DFT results

1. cubic perovskite SrTiO₃, point defect K_Sr, 1 in every 7 substituted: SevenNet-0 (machine-learned potential) energy of substitution 3.75 eV
2. VSe2 (P-3m1), sheet, 1 layer: r2SCAN+D3(BJ) mean nearest-neighbour distance 2.472 Å, thickness t measured between outermost atomic centres 3.116 Å, unit-cell parameter a 3.323 Å
3. La2 Mg1 Zn1 (P4/mmm): DFT (PBE) polycrystalline transverse sound velocity 2.048 km/s, Debye temperature Θ_D from the average sound velocity 221.2 K
4. B1 YbTe (001), t_film = 9.3 Å: HSE03 (remark: 4f levels left out) IP 5.04 eV
5. Au3AgIn (P3m1), neutral In vacancy, 30-atom cell: DFT (PBE) density of states N(E) averaged over approximately E_F ± 0.4 eV 0.350 states/eV per atom
6. Hf1 O4 Ti1 (001) (P2₁/c), t_film = 5.2 Å: DFT (PBE) IP 6.70 eV
7. NbVO5 (Pmn21): SevenNet-l3i5 (machine-learned potential) (remark: without LO-TO splitting) highest Γ-point phonon frequency 946 cm-1
8. Co1 Pt3 Si4 (Pm), point defect V_Pt⁰ (site 2 of 3), 32 atoms/cell: DFT (PBE) density of states N(E) averaged over approximately E_F ± 0.4 eV 0.255 states/eV per atom
9. Cu3Au-type TaIr₃ (111), t_film = 4.5 Å: DFT (r2SCAN) E_vac − E_F 4.90 eV
10. thiospinel FeCr₂S₄, point defect Sᵢ⁰, relative to the pure elements, supercell of 28 atoms: MACE-MPA-0 (machine-learned potential) formation energy E_f 1.22 eV
11. monoclinic InSe, nanosheet, 3L: PBE+D3(BJ) cleavage energy E_cl 0.54 J/m^2
12. Cl6 Cs2 Ge1 (111) (Fm3̄m), t_film = 17.1 Å: LAK CBM depth below vacuum 4.10 eV